Calculations on a complex of an arsenic substitutional on silicon and a sulfur substitutional on oxygen in quartz (silica) [P3221] (charge 0, spin 1/2, about C1 symmetry, nucleus: S with 1 Si at 2.07 Å and 1 As at 2.34 Å, part of the defect and with the most spin) with r2SCAN on HSE06 geometries (remark: the isotropic part lacks core polarization) yield an A_iso(³³S) of 35.7 MHz and a uniaxial hyperfine constant (A∥ − a)/2 of sulfur-33 of 47.6 MHz.
With r2SCAN on HSE06 geometries, we obtain for a complex of a lutetium substitutional on hafnium and a sulfur substitutional on oxygen in monoclinic hafnium oxide [P21/c] (charge 0, spin 1/2, on the O site with 3 Hf at a mean 2.08 Å, about C1 symmetry, nucleus: S with 2 O at 2.35 to 2.57 Å, 3 Hf at 2.44 to 2.76 Å and 1 Lu at 2.89 Å, part of the defect and with the most spin) (remark: this charge is never the stable one; the isotropic part lacks core polarization) an A_iso(³³S) of 51.4 MHz and a uniaxial hyperfine constant (A∥ − a)/2 of sulfur-33 of 57.5 MHz.
With PBEsol on HSE06 geometries, we obtain for Ge on Si's site next to S on Si's site in diamond cubic Si [Fd-3m] (charge +1, spin 1/2, about C3v symmetry, nucleus: S with 3 Si at 2.34 Å, part of the defect, 2.87 Å from the atom with the most spin) (remark: the isotropic part lacks core polarization) an A_iso(³³S) of 189 MHz and a uniaxial hyperfine constant (A∥ − a)/2 of sulfur-33 of 0.33 MHz.
With DFT-HSE06, we obtain for a complex of a beryllium substitutional on gallium and a sulfur substitutional on oxygen in beta-gallium oxide (charge 0, spin 1/2, on the Ga site with 4 O at a mean 1.84 Å and the O site with 3 Ga at a mean 1.91 Å, about Cs symmetry, nucleus: S with 1 Be at 2.17 Å and 2 Ga at 2.32 Å, part of the defect and with the most spin) (remark: this charge is never the stable one; the isotropic part lacks core polarization) an A_iso(³³S) of 19.8 MHz and a uniaxial hyperfine constant (A∥ − a)/2 of sulfur-33 of 75.2 MHz.